DFT results

When PbSnBr6 (R3, No. 146) is calculated with PBE+D3, the effective mass of electrons is 1.35 m0.
When InAuS3 (C2/c, No. 15) (biaxial ε∥ = +1.2%, (100) plane) is calculated with PBEsol, the effective mass of electrons is 0.69 m0.
We ran PBE+D3 on a sheet of In3GaTe2Se2 (+2% uniaxial strain in its plane, at right angles to a shortest lattice vector, other dimensions held) and found that its effective mass of electrons is 0.18 m0.
We ran PBEsol on NaMnF3 (sodium manganese trifluoride) (Pm-3m, No. 221) and found that its effective mass of electrons is 0.54 m0.
When beta-germanium nitride (P6_3/m, No. 176) (+2.25% uniaxial deformation along [1-100]) is calculated with GLLB-SC, the effective mass of electrons is 0.25 m0.
We ran vdW-DF-C09 on LiSbOS (R3m) and found that its effective mass of electrons is 0.46 m0.
We ran PBE on SiSn (R3m, No. 160) (biaxial ε∥ = -2%, (0001) plane) (remark: doubtful) and found that its effective mass of electrons is 0.21 m0.
We ran PBE on ScAlN2 (R-3m) (+2% biaxial strain in the (11-20) plane, other dimensions held) (remark: doubtful) and found that its effective mass of electrons is 0.39 m0.
We ran r2SCAN on CaTiO2S (P4/mmm) and found that its effective mass of electrons is 0.48 m0.
We ran PBEsol on BiIn2GaO6 (R3, No. 146) and found that its effective mass of electrons is 0.57 m0.
We ran LAK on cubic pyrochlore yttrium pyrogermanate (-1.2% uniaxial deformation along [111]) and found that its effective mass of electrons is 0.35 m0.
When Sr2TiSnO6 (P4/m, No. 83) (biaxial ε∥ = -0.75%, (110) plane) is calculated with rev-vdW-DF2, the effective mass of electrons is 0.43 m0.
When Cu2GaAlO4 (P-3m1, No. 164) is calculated with AM05, the effective mass of electrons is 0.55 m0.
We ran r2SCAN on HfWO5 (C2) (+3.6% biaxial strain in the (100) plane) and found that its effective mass of electrons is 2.30 m0.
When a freestanding sheet of In2Ga4Se3S3 is calculated with r2SCAN+D3(BJ), the effective mass of electrons is 0.25 m0.
When Zr3TiO8 (Amm2, No. 38) (-0.5% uniaxial deformation along [100]) is calculated with PBE (remark: doubtful), the effective mass of electrons is 2.46 m0.